[r2SCAN on HSE06 geometries] InGaZnO4 in P2/m, Mg on Zn's site next to Zn on Ga's site, Ga and Zn ordered in rows, charge 0, spin 1/2, about C1 symmetry: total gallium spin population = -0.01 electrons, total indium spin population = 0.00 electrons, total magnesium spin population = -0.01 electrons, total oxygen spin population = 0.96 electrons, total zinc spin population = 0.06 electrons
[r2SCAN + SOC + Boltzmann transport with a constant mean free path] PdSn in Pnma, r2SCAN structure, axes b < a < c (remark: the same calculation in r2SCAN missed its lab check; a component's sign depends on the scattering that is assumed): ordinary Hall coefficient for B ∥ a and ω_cτ ≪ 1 at 295 K (R_H < 0 for electrons) = 0.288 ×10⁻¹⁰ m³/C, initial slope dρ_H/dB of the ordinary Hall resistivity for B ∥ b at 295 K (negative if electron-like) = -4.83 ×10⁻¹⁰ m³/C, R_H (ordinary, B → 0, B ∥ c, T = 295 K, negative if electron-like) = -0.091 ×10⁻¹⁰ m³/C, ordinary Hall coefficient R_0 in the weak-field limit at 295 K, averaged over directions (negative for electron-like carriers) = -1.54 ×10⁻¹⁰ m³/C
[CCSD(T)//ωB97X-D3(BJ)] the gas-phase ion-pair formation e⁻ + Re(OH)4 → Re(OH)3⁺ + OH⁻ + e⁻ (remark: not checked against measurements; a ground state's spin is unsure): E_th (thermochemical, 0 K) = 9.26 eV
[GGA-PBEsol] sapphire (Al2O3), S_i migration, path: the lowest for long-range travel, charge +2 (remark: a rival form or path lies close; not checked against measurements): lowest principal value of the migration dipole tensor, P_saddle − ⟨P_ground⟩ with the ground state averaged over its orientations (positive when it dilates the lattice) = -8.8 eV, middle eigenvalue of ΔP = P_saddle − ⟨P_ground state⟩, with ⟨ ⟩ the average over orientations (positive for lattice expansion) = -0.8 eV, ΔP_max, largest principal elastic dipole of the transition state after subtracting the orientation-averaged ground-state dipole (positive for dilatation of the crystal) = 22.3 eV
[RPBE//r2SCAN+rVV10] otherwise H-covered Si(001)-2×1, reaction SiH2Cl2(g) → SiH2Cl* + Cl* (dissociative adsorption) at neighbouring atoms of two dimers in one row (bare Si and bare Si), 2.36 nm² cell (remark: r2SCAN+rVV10 missed its lab check on barriers): E_a from the adsorbed state = 0.25 eV, energy of the transition state above the separated reactants = 0.50 eV, reverse barrier = 2.31 eV, overall kinetic barrier (largest cumulative energy climb between any state and a later one) = 0.50 eV
[r2SCAN with HSE06 band edges + a polaron self-interaction correction] cubic BAs, copper atom occupying a boron lattice site, with the pure elements as reservoirs (remark: not checked against measurements): energy of defect formation with the Fermi level at the gap centre = 2.12 eV, favored charge state for the Fermi level at the gap center = -1 e
[scalar-relativistic r2SCAN] Cd–Ta pair (neutral atoms, isolated), lowest state found, φ defined by V(r) = (Z_1Z_2e²/4πε_0r)φ(r) (remark: not checked against measurements; lacks spin-orbit coupling, which matters here): V(r)/[Z₁Z₂e²/(4πε₀r)] at a separation of 1.1 Å = 0.00356, V(r)/[Z₁Z₂e²/(4πε₀r)] at a separation of 1.2 Å = 0.00252, V(r)/[Z₁Z₂e²/(4πε₀r)] at a separation of 1.3 Å = 0.00179, V(r)/[Z₁Z₂e²/(4πε₀r)] at a separation of 1.4 Å = 0.00128, V(r)/[Z₁Z₂e²/(4πε₀r)] at a separation of 1.5 Å = 0.000915, V(r)/[Z₁Z₂e²/(4πε₀r)] at a separation of 1.6 Å = 0.000654
[r2SCAN-D4/SMD//B3LYP-D4] Si(CH3)2(OH)–OSi(OH)3 + OH⁻(aq) (Si–O cleavage, low-k SiCOH cluster model), plus 3 explicit H2O, etchant conc. 1 M, proceeding associatively (remark: this method missed its lab check; the change with temperature is unreliable): log10 of the per-bond transition state theory rate in s⁻¹ at 80 °C in 1 M etchant = 0.3
[rev-vdW-DF2] Sn2F4 sublimation to SnF2 vapor (per 1/2 mol of Sn2F4), molecules joined by long bonds, space group C2/c, 4 formula units per primitive cell (remark: this method missed its lab check on differences between like compounds; probably too high, as the crystal has no thermal expansion or disorder): solid-to-vapor entropy change at 1 bar and 298 K = 176 J/(mol K)
[rev-vdW-DF2] reaction Ti(NH2)Br3* + H* → Ti(NH2)Br2* + HBr* on the N/Ti-terminated TiN(100) surface (remark: this method missed its lab check; freeing the products takes more than this barrier; only an estimate, as no saddle converged; a reactant or product has no intact minimum): activation barrier with respect to the separately adsorbed reactants = 2.09 eV
[r2SCAN-D4//ωB97X-D3(BJ)] the gas-phase ion-pair formation e⁻ + SiCl3I → SiCl2I⁺ + Cl⁻ + e⁻ (remark: not checked against measurements): E_th (thermochemical, 0 K) = 8.54 eV
[rev-vdW-DF2] the reaction Ir(CH2CHCH)* → Ir* + CH2CHCH* on Ir(211) (remark: this method puts whole depositions too far uphill): ΔE of reaction with adsorbates at infinite separation = 0.03 eV
[r2SCAN+rVV10] wurtzite Al0.75Sc0.25N with Hf on 6.25% of the cation sites and compensating vacancies on 2.08% of the cation sites, (0001) film at -2% biaxial strain, one quasi-random Al32Sc12Hf3N48 cell (remark: not checked against measurements): lattice constant a = 3.208 Å, unit-cell parameter c = 5.037 Å
[PBEsol on rescaled r2SCAN geometries] NbAs in I41md, isolated 0.59 nm thick (001) slab, 4 atomic layers thick, inequivalent surfaces, Nb-terminated top covered by an ordered hydrogen overlayer at 8.3 atoms nm⁻², T = 300 K, current ∥ the more conductive in-plane ⟨100⟩ axis (remark: not checked against measurements; functionals differ widely on its moments): G_ball/W = 4.91 G₀/nm, ballistic conductance per unit cross-sectional area = 0.651 ×10¹⁵ S/m², per-area ballistic conductance ratio (G/A)/(G/A)_bulk = 12.0, conductivity ratio σ/σ_bulk assuming equal, constant relaxation times = 7.01, ballistic conductance normalized to the clean-film value in the same crystallographic direction = 1.23
[r2SCAN+rVV10] HI(ads) on clean Mo(110), molecular adsorption, coverage 0.89 nm⁻² (remark: at best metastable, as a reacted form is lower in r2SCAN+rVV10): shortest I-Mo bond length between adsorbate and surface = 2.80 Å, largest Δd(I-H) on adsorption = 0.093 Å
[LDA on r2SCAN+rVV10 geometries] a free-standing (211) film of 5 cation layers cut from antipolar orthorhombic (Pbca) HfO2, indexed on a 10.0 × 5.2 × 5.0 Å cell, with 4 H2O taken up on each face per 89 Å² cell (remark: the same calculation in r2SCAN+rVV10 missed its lab check): surface energy γ (mean of both faces, relative to the crystal and free H2O at 0 K) = 0.25 J/m², adsorption energy per H2O relative to the bare film (negative if favorable) = -1.814 eV